DFT results

r2SCAN+rVV10 gives the (10-10) facet of ZnOHCl in P63mc a surface energy σ of 0.37 J m-2.